gas-phase dissociation SiMe3Br → SiMe2Br + CH3 by r2SCAN-D4//ωB97X-D3(BJ) (remark: not checked against measurements) -> bond dissociation energy at 0 K 3.60 eV